formula & symmetry & system & method & remark & result \\
\hline
YNaAsBr & P4/mmm & under biaxial strain of -3% in the (001) plane, other dimensions fixed & PBEsol & doubtful & density of states within about 0.2 eV of the Fermi level 0.039 states/eV per atom \\
Nb3CN & R3m & - & PBEsol & - & density of states within about 0.2 eV of the Fermi level 0.542 states/eV per atom; Drude plasma energy (mean over directions) 5.277 eV; Drude plasma energy (in the basal plane) 5.258 eV; Drude plasma energy (along c) 5.317 eV; resistivity times mean free path, ρλ (mean over directions) 8.701 10⁻¹⁶ Ω m²; resistivity times mean free path, ρλ (in the basal plane) 8.415 10⁻¹⁶ Ω m² \\